Computed values

Ba2Au3CuAs4 [C222], P substituting for As (site 3 of 3), 1 in 12; DFT-PBEsol; DOS within ~0.4 eV of E<sub>F</sub>: 0.354 states/eV per atom
HfNiGe [Pnma], (010) surface, 3.8 Å film; DFT-HSE06 (remark: doubtful); EA: 4.29 eV
LaTaN<sub>2</sub>O [No. 57], (0 1 0) slab, t<sub>film</sub> = 5.6 Å; DFT-r2SCAN; EA: 2.04 eV
YIn<sub>3</sub>Te<sub>4</sub> [No. 166], neutral V<sub>Te</sub> defect (next to 3 In and 3 Y), 32 atoms/cell; DFT-r2SCAN; average outward displacement of the defect's nearest neighbors: -0.242 Å; maximum host-atom displacement: 1.635 Å
Ca<sub>3</sub>PBr<sub>2</sub>Cl [No. 123]; LC-ωPBE; cell volume per atom: 28.0 A^3/atom
Ba<sub>2</sub>InO<sub>3</sub>F [No. 129], (1 0 0) slab, t<sub>film</sub> = 6.2 Å; DFT-r2SCAN; surface energy: 0.84 J/m²
Ca<sub>6</sub>VO<sub>8</sub> [No. 139], neutral Vac<sub>O</sub> defect (5-fold site), 30 atoms/cell; DFT-PBEsol; spin polarisation near the Fermi level: 94.37 %; net spin magnetization integrated over the cell: 4 μB; maximum atom-resolved spin moment: 1.310 μB
SrSn<sub>2</sub>Te<sub>3</sub> [No. 26]; DFT-r2SCAN; formation enthalpy: -0.78 eV per atom
Sc<sub>7</sub>Rh<sub>2</sub>Se<sub>2</sub> [No. 44], (0 1 0) slab, t<sub>film</sub> = 14.0 Å; DFT-HSE06 (remark: doubtful: it includes the strain energy of another functional's geometry); surface energy: 1.83 J/m²
CsNaPtAs<sub>2</sub> [No. 63]; AM05; calculated electronic band gap: 0.76 eV
Pt<sub>8</sub>PdAl<sub>2</sub> [No. 12]; PET-OMat-S (machine-learned potential); formation enthalpy: -0.49 eV per atom
LaIrSbO<sub>6</sub> [No. 149], F<sub>O</sub> defect, 1 of 18 replaced; SevenNet-0 (machine-learned potential); substitutional energy: -0.69 eV
BaScAuS3 [P21/m], (010) surface, 9.8 Å film; DFT-PBEsol; E<sub>vac</sub> − E<sub>VBM</sub>: 5.03 eV
ordered Hf<sub>0.5</sub>Ti<sub>0.5</sub>O<sub>2</sub> [No. 109]; DFT-HSE06; calculated electronic band gap: 4.02 eV; vs observed: Hf0.5Ti0.5O2 (orthorhombic, Pbcn): optical gap 3.42 eV (nanostructure, nanocrystalline sputtered film, allowed indirect transition, optical transmission)
TiSbSe<sub>4</sub> [No. 12], two-dimensional (2D) nanosheet, 1 ML; r²SCAN+D3(BJ); calculated electronic band gap: 0.00 eV
U<sub>2</sub>O<sub>2</sub>Te [No. 139], (1 0 1) slab, t<sub>film</sub> = 7.4 Å; PBEsol+SOC (remark: doubtful); DOS within ~0.2 eV of E<sub>F</sub>: 1.823 states/eV per atom